DFT results

[DFT-r2SCAN] orthorhombic Rh5Ta2Ti (No. 55): resistivity times mean free path along worst axis = 24.7 ×10⁻¹⁶ Ω m²
[DFT-r2SCAN] orthorhombic CoFe7 (No. 71): interband ε2 (3 eV) = 16, interband ε2 (5 eV) = 6.0
[DFT-r2SCAN] rhombohedral Al5W (No. 167): states at the Fermi level = 0.24 per eV per atom
[DFT-r2SCAN] Ba3Sr2In2 (R-3m) (remark: metallic, and in good metals electrons carry most of the heat): bulk over shear modulus = 1.93, longitudinal sound speed = 2.67 km/s, transverse sound speed = 1.48 km/s, mean sound speed = 1.64 km/s, Debye temperature = 140 K, minimum lattice thermal conductivity = 0.25 W/(m K)
[DFT-r2SCAN] PdAgAu2 (P4/mmm): nearest neighbours (Pd–Au) = 2.82 Å, nearest neighbours (Ag–Ag) = 2.90 Å
[DFT-r2SCAN] orthorhombic ZnPtZrSc (No. 47): states at Fermi level with spin-orbit coupling = 0.55 per eV per atom, cohesive energy with spin-orbit coupling = 4.82 eV/atom
[r2SCAN+rVV10 shifted to the HSE06 gap] triclinic C28H26N4S4 (No. 2): onset of direct absorption at 10 per μm = 1.21 eV, efficiency of an ideal solar cell 0.5 μm thick by direct absorption = 28.3 %
[r2SCAN+U] Rb3CuNi2F9 (C2/m): energy of formation = -2.55 eV per atom
[r2SCAN+rVV10] monoclinic C8H10CdCl2N4 (No. 7): electron mass (at 15° from the normal to the bc plane) = 3.0 m_e, electron mass (at 15° from c) = 3.2 m_e, electron mass (along b) = 14 m_e
[r2SCAN+rVV10] CaAgBiCl6 (P-31c): field gradient Vzz (Bi) = 4.94 ×10²¹ V/m², field gradient's asymmetry (Bi) = 0.00, quadrupole coupling size (Bi) = 50.4 MHz, highest NQR line (Bi) = 8.40 MHz, field gradient Vzz (Cl) = 9.50 ×10²¹ V/m², field gradient's asymmetry (Cl) = 0.80
[DFT-r2SCAN] monoclinic RbZnH2Se2O6Cl (No. 13): hole mass (at 6° from a) = 3.1 m_e, hole mass (along b) = 11 m_e, hole mass (at 6° from the normal to the ab plane) = 15 m_e
[DFT-r2SCAN] monoclinic barium selenite (No. 14): r2SCAN gap without the coupling = 4.63 eV